DFT results

- PdNb$_8$Ge$_2$Sb$_4$ (I$\bar{4}$2m): r²SCAN elastic constant C$_{11}$ 264 GPa, elastic constant C$_{12}$ 114 GPa, elastic constant C$_{13}$ 95.3 GPa, elastic constant C$_{33}$ 304 GPa, elastic constant C$_{44}$ 68.5 GPa, elastic constant C$_{66}$ 73.8 GPa